Calculated properties

the intermediate in the aqueous cleavage of the In-P bond of In(OH)2(H2O)-PH2 (a cluster model of InP) by acid hydrolysis with H3O⁺, 4 further explicit waters, etchant at 1 mol/L, hydrolysis; at this point: with the bond whole and no new group other than water on the metal / ωB97M-V/SMD//B3LYP-D4 / In-P Wiberg bond order (bond to the leaving group) 0.48 / intrinsic atomic orbital charge on the central In 1.49 e / intrinsic atomic orbital charge on the leaving P 0.21 e
TS1 of aqueous In-P oxidation by H₂O₂ in the InP cluster model In(OH)₂(H₂O)-PH₂, 1 further explicit water, etchant at 1 mol/L, multistep oxidation; at this point: P-O forms, O-O breaks and H transfer / ωB97M-V/SMD//B3LYP-D4 (remark: probably too high, as this functional overestimates saddles with a long O-O bond) / In-P Wiberg bond order (bond to the leaving group) 0.78 / intrinsic atomic orbital charge on the central In 1.37 e / intrinsic atomic orbital charge on the leaving P -0.07 e
reaction intermediate of In–P bond hydrolysis by water in In(OH)₂(H₂O)-PH₂, a molecular cluster representing InP, in aqueous solution, 6 further explicit waters, in pure water, hydrolysis; at this point: with the bond whole and no new group other than water on the metal / ωB97M-V/SMD//B3LYP-D4 / In-P Wiberg bond order (bond to the leaving group) 0.44 / intrinsic atomic orbital charge on the central In 1.47 e / intrinsic atomic orbital charge on the leaving P 0.20 e